Computed values

1. amorphous SiO2 film surface with an areal OH density of 4.1/nm², reaction O-H* + Ir(MeCp)(chd) → O-Ir(MeCp)(chd·H)* (Ir(MeCp)(chd) = (1,3-cyclohexadiene)(methylcyclopentadienyl)iridium), 1.45 nm² supercell, gas pressure 10 Pa: transition-state theory on ωB97M-V//r2SCAN+rVV10 (remark: r2SCAN+rVV10 missed its lab check on sticking probabilities; one patch of a glass that a learned potential made; the saddle may be that of another motion; the slab has a lower form; with estimated vibrations) log10 of the rate constant of the reaction from the adsorbed state in s⁻¹ (250 °C) 2.3
2. amorphous WO3 with 4.1 OH/nm² (model of the native oxide on W), reaction O-[C6H11]* + HfCl4 → O-HfCl3* + [C6H11]Cl at a full inhibitor layer of 3-hexyne (bound by hexyne + H* → C6H11*; 2.7 per nm²), less one molecule per cell,, 1.46 nm² supercell, gas pressure 10 Pa: transition-state theory on HSE06-D3(BJ)//r2SCAN+rVV10 (remark: not checked against measurements; from a constrained structure, not a true saddle; its electronic state is in doubt; one patch of a glass that a learned potential made; other bonds change too; with estimated vibrations) log10 of the rate constant of the reaction from the adsorbed state in s⁻¹ (250 °C) -11.1
3. Cu2O(100) with 5.6 bridging OH per nm² (a model of copper's native oxide), reaction [C2H5O]* + HfCl4 → Cl* + [C2H5O]HfCl3 at a full inhibitor layer of ethanol (bound by EtOH + OH* → C2H5O* + H2O; 5.6 per nm²), less one molecule per cell,, 1.43 nm² cell, gas at 10 Pa: transition-state theory on r2SCAN+rVV10 (remark: not checked against measurements; from a constrained structure, not a true saddle; the top may be a constrained point on the way into the layer; with estimated vibrations) log10 of the rate constant of the reaction from the adsorbed state in s⁻¹ (250 °C) 3.3
4. amorphous HfO2 film surface with an areal OH density of 6.7/nm², reaction O-H* + Hf(NMe2)4 → O-Hf(NMe2)3* + HNMe2 (Hf(NMe2)4 = tetrakis(dimethylamido)hafnium) at a full inhibitor layer of phenylphosphonic acid (bound by PhPO3H2 + OH* → PC6H5O3* + H* + H2O; 3.3 per nm²), 1.19 nm² supercell, gas pressure 10 Pa: transition-state theory on HSE06-D3(BJ)//r2SCAN+rVV10 (remark: not checked against measurements; a lower path may exist; one patch of a glass that a learned potential made; with estimated vibrations) log10 of the rate constant of the reaction from the adsorbed state in s⁻¹ (250 °C) -16.4